Computed values

Q: What does TASK give for H-decorated O vacancy near the interface of amorphous Al2O3 on amorphous SiO2 (5.2 Å deep in a-Al2O3, measured from interface 1) (remark: one site in one model; a metastable level in HSE06; the same calculation in HSE06 missed its lab check)?
A: The thermodynamic transition level ε(0/-1) relative to the valence band maximum of amorphous Al2O3 is 4.09 eV.

Q: What does HSE06 give for an In vacancy near the interface of Al2O3 on cation-terminated In0.5Ga0.5As(001) (6.4 Å into the In0.5Ga0.5As from interface 2, the lower cation-terminated (001) face of In0.5Ga0.5As against Al2O3, at a site bonded to 4 As) (remark: one site in one model; one charge is only metastable; the defect moves or rebonds away from this site; this method missed its lab check)?
A: The thermodynamic transition level ε(+2/+1) relative to the valence band maximum of amorphous Al2O3 is 1.61 eV, the trap depth below the conduction band of amorphous Al2O3, +2/+1 transition is 3.83 eV, the thermodynamic charge transition level ε(+1/0) referenced to the In0.5Ga0.5As valence band maximum is 0.71 eV, the Ec − E(+1/0), In0.5Ga0.5As is -0.19 eV, the thermodynamic transition level ε(+1/0) relative to the valence band maximum of amorphous Al2O3 is 2.60 eV and the trap depth below the conduction band of amorphous Al2O3, +1/0 transition is 2.84 eV.